DFT results

Compound  Space group  Theory  Ni 3d PDOS at E$_F$ (states/eV/Ni atom)  Pd 4d PDOS at E$_F$ (states/eV/Pd atom)  Al 3p PDOS at E$_F$ (states/eV/Al atom)  As 4s PDOS at E$_F$ (states/eV/As atom)  As 4p PDOS at E$_F$ (states/eV/As atom)
AlAsNi4Pd  P4/mmm  r2SCAN  0.15  0.074  0.11  0.012  0.11